First-principles data

SrLa2MnS5 [No. 140] by r²SCAN -> average volume per atom 24.0 Å³/atom
Ba2Hg3O4I2 [No. 12] by LDA -> average volume per atom 24.7 Å³/atom